First-principles data

Crystal & System & Method & Remark & Shortest bond length Ga-O [Å] & Longest bond length Ga-O [Å] & Bond length Ga-O (to the adsorbate) [Å] \\
\hline
amorphous InGaZnO4 bearing 6.9 OH groups per square nanometer & surface Ga atom (bonded to 4 O, and to O of the adsorbate; 1.0 Å below the adsorbate-free surface's top heavy atom) beside the adsorbed product of the step O-Ti(OiPr)3* + H2O → O-Ti(OH)(OiPr)2* + iPrOH (earlier: Ti(OiPr)4 binds at O-H and loses OiPr as iPrOH), adsorbed at a surface density of 0.86 × 10¹⁴ per cm² & r²SCAN+rVV10 & one small patch, and a learned potential made the glass; the surface is metastable, as it has a lower form; the product may have lower forms & 1.86 & 1.98 & 1.93 \\